| Crystal | Case | Theory | Remark | Thermodynamic threshold energy at 0 K [eV] |
|---|---|---|---|---|
| gas-phase dissociative ionization e⁻ + NiMe → Ni⁺ + CH3 + 2 e⁻ | - | r2SCAN-D4//ωB97X-D3(BJ) | not checked against measurements; the double hybrid and the other functionals disagree | 10.69 |
| gas-phase DEA reaction NbS₂ + e⁻ → NbS + S⁻ | - | ωB97M-V//ωB97X-D3(BJ) | not checked against measurements | 2.75 |
| the gas-phase ion-pair formation e⁻ + Se(SiMe3)F → SeF⁻ + SiMe3⁺ + e⁻ | - | r2SCAN-D4//ωB97X-D3(BJ) | not checked against measurements | 7.37 |
| gas-phase dissociative electron attachment e⁻ + Zn(CH2Ph)Cl → Zn(CH2Ph) + Cl⁻ | - | r2SCAN-D4//ωB97X-D3(BJ) | not checked against measurements | 0.92 |
| the gas-phase dissociative ionization e⁻ + Ge(CH2SiMe3)Cl3 → Ge(CH2SiMe3)Cl2⁺ + Cl + 2 e⁻ | - | PBE0-D3(BJ)//ωB97X-D3(BJ) | not checked against measurements | 11.07 |
| the gas-phase dissociative ionization e⁻ + HfCp(OMe)2 → HfCp(OMe)⁺ + OCH3 + 2 e⁻ | - | PBE0-D3(BJ)//ωB97X-D3(BJ) | not checked against measurements | 10.71 |
| the gas-phase dissociative ionization e⁻ + SOF3 → SF3 + O⁺ + 2 e⁻ | - | PBE0-D3(BJ)//ωB97X-D3(BJ) | not checked against measurements | 17.84 |
| gas-phase DEA reaction WO₂Br₂ + e⁻ → WO₂Br + Br⁻ | - | CCSD(T)//ωB97X-D3(BJ) | not checked against measurements; some of this molecule's thresholds have a large triples correction | 0.67 |
| gas-phase dissociative ionization e⁻ + GaH(OMe) → Ga(OMe) + H⁺ + 2 e⁻ | - | B2GP-PLYP-D3(BJ)//ωB97X-D3(BJ) | not checked against measurements | 14.56 |
| the gas-phase ion-pair formation e⁻ + NbOF3 → NbF3⁺ + O⁻ + e⁻ | - | B2GP-PLYP-D3(BJ)//ωB97X-D3(BJ) | not checked against measurements | 14.84 |
| dissociative ionization of gaseous V(CF₃)Cl₃ by electron impact to give VCl₃ + CF₃⁺ + 2 e⁻ | - | r2SCAN-D4//ωB97X-D3(BJ) | not checked against measurements | 10.93 |
| gas-phase dissociative ionization e⁻ + SiMe3(O2CH) → SiMe2(O2CH)⁺ + CH3 + 2 e⁻ | - | B2GP-PLYP-D3(BJ)//ωB97X-D3(BJ) | not checked against measurements | 9.61 |
| gas-phase dissociative ionization e⁻ + SiEt3 → SiEt2 + C2H5⁺ + 2 e⁻ | - | B2GP-PLYP-D3(BJ)//ωB97X-D3(BJ) | not checked against measurements | 10.61 |
| gas-phase dissociative electron attachment e⁻ + GaMe(Me-amd) → Ga(Me-amd)⁻ (rearranged) + CH3 | Me-amd: N,N'-dimethylacetamidinato | B2GP-PLYP-D3(BJ)//ωB97X-D3(BJ) | not checked against measurements | 1.50 |
| the gas-phase dissociative ionization e⁻ + ZnCp → Zn + Cp⁺ + 2 e⁻ | - | CCSD(T)//ωB97X-D3(BJ) | not checked against measurements | 9.33 |
| gas-phase dissociative ionization e⁻ + RhMe(CO)3 → Rh(CO)3 + CH3⁺ + 2 e⁻ | - | PBE0-D3(BJ)//ωB97X-D3(BJ) | not checked against measurements | 12.30 |
| gas-phase dissociative ionization e⁻ + MoCp2H2 → MoCpH2 + Cp⁺ + 2 e⁻ | - | B2GP-PLYP-D3(BJ)//ωB97X-D3(BJ) | not checked against measurements | 13.66 |
| the gas-phase dissociative electron attachment e⁻ + WO(NMe2) → W(NMe2) + O⁻ | - | CCSD(T)//ωB97X-D3(BJ) | not checked against measurements | 5.89 |
| the gas-phase dissociative electron attachment e⁻ + 2-C5F8 → CF3CFCCCF3⁻ + F | parent molecule: octafluoro-2-pentyne | PBE0-D3(BJ)//ωB97X-D3(BJ) | not checked against measurements | 1.46 |
| gas-phase dissociative ionization e⁻ + Me2NNH2 → NMe2 + NH2⁺ + 2 e⁻ | parent molecule: 1,1-dimethylhydrazine | CCSD(T)//ωB97X-D3(BJ) | - | 13.71 |
| the gas-phase ion-pair formation e⁻ + ZnEt(NEt2) → Zn(NEt2)⁻ + C2H5⁺ + e⁻ | - | r2SCAN-D4//ωB97X-D3(BJ) | not checked against measurements | 9.81 |
| dissociative electron attachment to gas-phase In(NCO) giving In⁻ + NCO | - | CCSD(T)//ωB97X-D3(BJ) | not checked against measurements; an atom's spin-orbit lowering may be too small | 3.89 |
| gas-phase DEA channel Ni(CO)(N₂) + e⁻ → Ni(CO)⁻ + N₂ | - | r2SCAN-D4//ωB97X-D3(BJ) | not checked against measurements | 0.61 |
| the gas-phase dissociative electron attachment e⁻ + SiHMeCl2 → SiHMeCl + Cl⁻ | - | r2SCAN-D4//ωB97X-D3(BJ) | not checked against measurements | 1.16 |